First-principles data

1. Ta8C7 (Fm-3m): r2SCAN meta-GGA ΔHf -0.67 eV atom⁻¹